DFT results

- Ca16CoSi7O32 (#1): HSE06, on r2SCAN's cells HSE06 gap's slope with the logarithm of the volume -1.40 eV, HSE06 gap's slope with pressure 13.1 meV per GPa